DFT results

* molybdenite (MoS2) (space group P63/mmc), nitrogen interstitial: r2SCAN+rVV10 with HSE06 band edges (remark: a lower state may be missing) highest stable charge state 0.00 e, lowest value of q among the stable charge states -1 e
* WO3 (space group P21/c), boron interstitial: r2SCAN with HSE06 band edges (remark: a lower state may be missing; a further charge may be stable) highest stable charge state 3 e, lowest value of q among the stable charge states 1 e
* Si2CN4 (space group Aea2), interstitial H: DD-RSH-CAM (remark: a lower state may be missing; this method missed its lab check) highest stable charge state 1 e, lowest value of q among the stable charge states -1 e
* rutile TiO2, silicon atom occupying a titanium lattice site: DFT-HSE06 highest stable charge state 2 e, lowest value of q among the stable charge states 0.00 e
* tetragonal MgF2, zinc atom occupying a magnesium lattice site: r2SCAN with HSE06 band edges (remark: a further charge may be stable) highest stable charge state 1 e
* corundum-type Ga2O3, silicon interstitial: DD-RSH-CAM (remark: a further charge may be stable; a lower state may be missing; this method missed its lab check) highest stable charge state 4 e, lowest value of q among the stable charge states 0.00 e
* GaN, copper interstitial: r2SCAN with HSE06 band edges (remark: a lower state may be missing; a further charge may be stable) highest stable charge state 1 e, lowest value of q among the stable charge states 0.00 e
* ferroelectric LiTaO3 (space group R3c), tin atom occupying a tantalum lattice site: r2SCAN with HSE06 band edges (remark: this method missed its lab check) highest stable charge state 3 e, lowest value of q among the stable charge states -1 e
* cubic Y2O3 (space group Ia-3), interstitial Ta: DD-RSH-CAM (remark: a lower state may be missing; a further charge may be stable; this method missed its lab check) highest stable charge state 5 e, lowest value of q among the stable charge states -1 e
* YAl3N4 (space group Cm), chromium atom occupying an yttrium lattice site, alloy with ordered site occupancies: DD-RSH-CAM (remark: a charge may not be stable; this method missed its lab check) highest stable charge state 2 e
* m-ZrO2, fluorine atom occupying an oxygen lattice site, 4e Wyckoff site with mixed coordination by zirconium (3) and oxygen (1), ⟨d⟩ = 2.21 Å over all neighbours: DD-RSH-CAM (remark: a further charge may be stable; this method missed its lab check) highest stable charge state 1 e, lowest value of q among the stable charge states 0.00 e
* substitutional N at the Cl site in a freestanding β-ZrNCl monolayer: dielectric-dependent range-separated hybrid r2SCAN most positive stable charge state 2 e, smallest stable q (signed) -2 e
* alpha-Si3N4, aluminum interstitial: r2SCAN with HSE06 band edges (remark: a lower state may be missing) highest stable charge state 3 e, lowest value of q among the stable charge states -3 e
* rutile GeO2 (space group P42/mnm), interstitial C: DD-RSH-CAM (remark: a further charge may be stable; a lower state may be missing; this method missed its lab check) highest stable charge state 4 e, lowest value of q among the stable charge states 0.00 e
* titanium adatom on a single layer of GaS in vacuum, with no substrate: DFT-HSE06 most positive stable charge state 2 e, smallest stable q (signed) -1 e
* ZnTe, iodine atom occupying a tellurium lattice site: r2SCAN+rVV10 with HSE06 band edges (remark: this method missed its lab check) highest stable charge state 1 e, lowest value of q among the stable charge states -1 e
* 2H-WS2, iron atom occupying a tungsten lattice site: DD-RSH-CAM (remark: this method missed its lab check) highest stable charge state 0.00 e
* ferroelectric orthorhombic HfO2, lanthanum atom occupying a hafnium lattice site: DD-RSH-CAM (remark: the carriers may be the host's own; a charge may not be stable; this method missed its lab check) highest stable charge state 1 e
* 3C-SiC (space group F-43m), lanthanum atom occupying a carbon lattice site: r2SCAN with HSE06 band edges (remark: a charge may not be stable; this method missed its lab check) highest stable charge state 5 e
* InSb, tungsten atom occupying an indium lattice site: DD-RSH-CAM (remark: a further charge may be stable; this method missed its lab check) highest stable charge state 1 e, lowest value of q among the stable charge states 0.00 e
* ZrSiO4 (space group I41/amd), Sc on Zr's site: DFT-HSE06 (remark: not checked against measurements) highest stable charge state 1 e, lowest value of q among the stable charge states -1 e
* cubic In2O3, vanadium atom occupying an indium lattice site, substitutional on Wyckoff letter d (multiplicity 24), surrounded by 6 oxygen atoms averaging 2.19 Å away: DD-RSH-CAM (remark: a further charge may be stable; this method missed its lab check) highest stable charge state 2 e, lowest value of q among the stable charge states 0.00 e
* B substitutional at the Te site of freestanding single-layer 2H-MoTe2: dielectric-dependent range-separated hybrid r2SCAN most positive stable charge state 1 e, smallest stable q (signed) -1 e
* rutile SnO2 (space group P42/mnm), K on Sn's site: DD-RSH-CAM highest stable charge state 1 e, lowest value of q among the stable charge states -3 e